Simulation summary

AlMe2(OiPr) adsorbed on GaN(0001), with OH on three in four of the top Ga atoms and H2O on the rest, coverage 0.95 per nm², reacted: AlC5H14O (with H from the surface, on O) by HSE06-D3//r2SCAN+rVV10 (remark: not checked against measurements; the slab has an unscreened polarization field; counts from the monomer, though the vapour can be largely dimers; the surface is metastable, as it has a lower form; other products may be lower) -> ΔE_ads, reactive, from the gas phase (exothermic < 0) -2.24 eV
pyridine adsorbed on Ge(100)-(2×1), with one SH and one H on each dimer, and every SH on the same side of the row, coverage 0.78 per nm², reacted: C5H6N (with H from the surface, unbound) by r2SCAN+rVV10 (remark: not checked against measurements; other products may be lower) -> ΔE_ads, reactive, from the gas phase (exothermic < 0) -0.74 eV